Calculated properties

Crystal & Case & Theory & Remark & ¹⁷O quadrupolar coupling constant C_Q [MHz] \\
\hline
low-density amorphous structure of InGaZnO$_4$ at 4.75 grams per cubic centimetre & O atom (bonded to 3 In at 2.08 to 2.17 Å), defect-free, melt-quenched sample 5 & r²SCAN with semicore states & such values missed their lab check; a learned potential made the glass & 3.54 \\